At the DFT (r2SCAN) level, Ni2 Sc2 Sn1 in P4/mbm, tetragonal shows a bandwidth of hyperbolic dispersion of 0.00 eV, a chroma in the L*a*b* color space of 2, a L* of 78, an a* of 2, a b* value of 0.00 and a lowest plasma energy Ep over electric-field directions of 3.05 eV. At the DFT (r2SCAN) level, Ba1 O6 Si2 Zn1 in C2/c, monoclinic shows a density of 4.74 g/cm^3, an E_hull (compound itself excluded from the hull) of 58 meV per atom and a cohesive energy (E_coh) of 5.81 eV per atom. According to r2SCAN+rVV10, CsK4SbTe in P4/mmm has a computed bandgap of 1.0 eV. At the r2SCAN+D4 level, As1 Ge2 P1 in Pnma, orthorhombic shows an atomic volume of 23 Å³/atom. At the DFT (r2SCAN) level, CaBe2Ge2-type NdNi₂As₂ shows a current spin polarization (I_maj − I_min)/(I_maj + I_min) of 0.0 %. At the hybrid DFT (HSE06) level, FeSe2 in Pa-3 shows a computed direct band gap of 1.58 eV. According to optB86b-vdW, Li4Bi2Te in I4/mmm has an atomic volume of 24 Å³/atom. According to DFT (r2SCAN), cesium metaarsenite in Pc, monoclinic has a ΔEf of -1.6 eV per atom. According to DFT (r2SCAN), potassium trifluorostannate(II) in P1̄, triclinic has a ΔEf of -2.7 eV per atom. According to DFT (r2SCAN), AgAlTe2 in P-4m2 has a ΔEf of -0.4 eV per atom. According to DFT (r2SCAN), Ba1 Hg4 Sr1 in Immm, orthorhombic has a total magnetic moment per atom of 0.0 μB/atom. According to r2SCAN, averaged at 300 K, Ag1 La1 Se2 in P4̄2₁m, tetragonal has a mean hole effective mass mh* of 0.74 m_e. According to phonons alone in r2SCAN, at 300 K, titanium monoantimonide in P6/mmm, hexagonal has a r2SCAN electron mean free path at 300 K of 5.7 nm. At the DFT (PBE) level, Ge1 O6 Te1 Zn1 in P312, trigonal shows a CBM effective mass of 0.25 m_e. At the DFT (r2SCAN) level, Cu2 O4 Sr1 in Fmmm, orthorhombic (temperature: 300) shows a lattice contribution to the thermal conductivity at 300 K, maximized over direction (Boltzmann equation, r2SCAN functional) of 28.82 W/(m K), a κL (avg., isotopically pure, 300 K, r2SCAN-BTE) of 13.29 W/(m K), a τ_4ph⁻¹/τ_tot⁻¹ for heat-carrying modes (r2SCAN-BTE, T = 300 K) of 9 % and a phonon mean-free-path at a normalised accumulated thermal conductivity of 0.5 at 300 K (Peierls–Boltzmann equation, r²SCAN) of 16.2 nm. At the DFT (PBEsol) level, Ca1 Cu3 Zn2 in Cmmm, orthorhombic (wavelength: 800, thickness: 10) shows a b* value of 20, a chroma in the L*a*b* color space of 20, an integrated solar absorptance A_sol of an optically flat surface of 21 %, a visible light transmittance of a film 10 nm thick of 50 %, a bandwidth of hyperbolic dispersion of 0.00 eV and a polarised reflectance contrast ΔR at 800 nm of 10 points.